## V$_2$NaH$_6$ (space group P4/mmm, #123)
r²SCAN results
volumetric mass density: 2.32 g/cm3
formation energy with respect to competing phases: 180 meV atom⁻¹
cohesive energy: 2.79 eV per atom
DOS(E$_F$): 0.21 per eV per atom